PBEsol+SOC predicts that half-Heusler SnAuMg [F-43m] has a calculated band gap of 0.00 eV.
PBEsol predicts that tetragonal TiZrBa2O6 [P4mm] (-3% biaxial strain in the (001) plane) has a volume of 13.3 Å³ per atom.
PBEsol predicts that hexagonal ordered TiSi0.5Ge0.5 [P-6m2] (-2% biaxial strain in the (11-20) plane) (remark: doubtful) has a density of states within about 0.2 eV of the Fermi level of 0.430 states/eV per atom.
PBE predicts that monoclinic CoIr [Pm] (-1% biaxial strain in the (010) plane) has a density of states within about 0.2 eV of the Fermi level of 1.327 states/eV per atom, a spin polarisation near the Fermi level of -12.93 %, a largest spin moment on one atom of 1.642 μB, an energy relative to the unstrained cell of 4.363 meV/atom and a mean in-plane stress, positive in tension of -5.438 GPa.